1. rhombohedral Ba2PBr (space group R-3m, No. 166): EV93 (remark: doubtful) reciprocal of the direction-averaged inverse hole effective mass 1.982 m₀
2. hexagonal FeN3O3Br (space group P6_3mc, No. 186): rVV10 (remark: doubtful) reciprocal of the direction-averaged inverse hole effective mass 3.829 m₀
3. orthorhombic GeO (space group Cmce, No. 64): r2SCAN+rVV10 reciprocal of the direction-averaged inverse hole effective mass 1.090 m₀
4. monoclinic Bi2AgS3Cl (space group P2_1/m, No. 11), +2% equibiaxial strain in (001): rSCAN (remark: doubtful) reciprocal of the direction-averaged inverse hole effective mass 0.572 m₀
5. orthorhombic KRbC2O2 (space group Cmcm, No. 63): PBEsol (remark: doubtful) reciprocal of the direction-averaged inverse hole effective mass 2.470 m₀
6. hexagonal In2ZnS4 (space group P-3m1, No. 164): r2SCAN+D3(BJ) reciprocal of the direction-averaged inverse hole effective mass 2.495 m₀
7. cubic AlCuC4N4 (space group P-43m, No. 215): r2SCAN (remark: doubtful) reciprocal of the direction-averaged inverse hole effective mass 4.787 m₀
8. orthorhombic ClF5 (space group Cmc2_1, No. 36): r2SCAN+D3(BJ) (remark: doubtful: two programs disagree under rev-vdW-DF2) reciprocal of the direction-averaged inverse hole effective mass 2.692 m₀
9. tetragonal GaAlAg2S4 (space group I-42m, No. 121): r2SCAN reciprocal of the direction-averaged inverse hole effective mass 0.538 m₀, Hill-averaged shear modulus G_H 21.96 GPa, Young's modulus E in the Hill approximation 59.67 GPa, C11 83.95 GPa, C12 63.87 GPa
10. Al6Si5 (space group R-3c), +1% uniaxial strain along [0001]: MVS reciprocal of the direction-averaged inverse hole effective mass 0.367 m₀
11. tetragonal AlInBaO4 (space group I4mm, No. 107): r2SCAN reciprocal of the direction-averaged inverse hole effective mass 1.505 m₀
12. Mg3ZnSTeSe2 (space group Amm2): vdW-DF2 reciprocal of the direction-averaged inverse hole effective mass 0.462 m₀, Hill-averaged shear modulus G_H 17.71 GPa, Young's modulus E in the Hill approximation 46.38 GPa, polycrystalline Poisson's ratio ν (Hill average) 0.309, polycrystalline longitudinal sound velocity 4.366 km s⁻¹
13. As2S3 (space group Pnma), on the lattice of Sb2S3: rev-vdW-DF2 reciprocal of the direction-averaged inverse hole effective mass 2.264 m₀
14. Li4CdN2 (space group C2/m): MN15-L reciprocal of the direction-averaged inverse hole effective mass 1.191 m₀, median optical transition energy 3.839 eV
15. tetragonal In2Sr3O6 (space group I4/mmm, No. 139): PBEsol reciprocal of the direction-averaged inverse hole effective mass 0.883 m₀
16. C4H4O2 (space group P21), at 2 GPa: HSE06+D3 (remark: doubtful: two programs disagree under rVV10) reciprocal of the direction-averaged inverse hole effective mass 2.464 m₀
17. C7H4NiO2S7 (space group C2/c), at 2 GPa: rVV10 (remark: doubtful: two programs disagree under rVV10) reciprocal of the direction-averaged inverse hole effective mass 4.222 m₀
18. La2WO6 (space group Pmn21): TASK (remark: doubtful) reciprocal of the direction-averaged inverse hole effective mass 2.769 m₀
19. CaTiO3 (space group P4mm): rev-vdW-DF2 (remark: doubtful) reciprocal of the direction-averaged inverse hole effective mass 1.304 m₀
20. orthorhombic ZnCu2SiS2Se2 (space group Fmm2, No. 42), under 4 GPa pressure: PBEsol reciprocal of the direction-averaged inverse hole effective mass 0.361 m₀
21. Bi12HfO20 (space group I23), +1.2% biaxial strain in the (001) plane: r2SCAN reciprocal of the direction-averaged inverse hole effective mass 0.975 m₀, E_strain 1.633 meV atom⁻¹, mean in-plane stress σ_∥ (positive = tensile) 1.622 GPa
22. trigonal ZnTlSbBr6 (space group P312, No. 149): vdW-DF3-opt2 reciprocal of the direction-averaged inverse hole effective mass 3.044 m₀
23. orthorhombic SrS3 (space group Aea2, No. 41), +2.4% biaxial strain in (001), no Poisson relaxation: r2SCAN reciprocal of the direction-averaged inverse hole effective mass 0.775 m₀, E_strain 6.556 meV atom⁻¹, mean in-plane stress σ_∥ (positive = tensile) 1.770 GPa
24. tetragonal ordered In0.8Ga0.2P (space group I-4, No. 82): r2SCAN+SOC reciprocal of the direction-averaged inverse hole effective mass 0.187 m₀
25. orthorhombic Pb4SrSe4S (space group Immm, No. 71), -2% equibiaxial strain in (100): PBEsol (remark: doubtful) reciprocal of the direction-averaged inverse hole effective mass 0.181 m₀
26. monoclinic C24H16S2 (space group P2_1/c, No. 14), under 1 GPa pressure: LDA reciprocal of the direction-averaged inverse hole effective mass 2.208 m₀
27. SrAg2SiO3Se (space group P1): PBEsol (remark: doubtful: it relaxed to a cell whose proportions differ from the given one's by over 8%) reciprocal of the direction-averaged inverse hole effective mass 0.710 m₀
28. AgAlIBr3 (space group P1): SCAN+rVV10 (remark: doubtful) reciprocal of the direction-averaged inverse hole effective mass 1.571 m₀
29. triclinic ZrAg2Cs2Se4 (space group P1, No. 1): r2SCAN reciprocal of the direction-averaged inverse hole effective mass 1.357 m₀, configurational energy relative to the ordered C222 structure containing 100% unlike pairs 116.7 meV atom⁻¹
30. tetragonal CSe2 (space group P4_2/mnm, No. 136), under 3 GPa pressure: HSE06+D3 (remark: doubtful) reciprocal of the direction-averaged inverse hole effective mass 0.539 m₀
31. triclinic C3H5NTe2 (space group P-1, No. 2): PBEsol+D3 (remark: doubtful) reciprocal of the direction-averaged inverse hole effective mass 1.644 m₀
32. cubic CaGeBr6 (space group Fm-3m, No. 225): r2SCAN (remark: doubtful: the gap is so narrow that the bands may be inverted) reciprocal of the direction-averaged inverse hole effective mass 1.351 m₀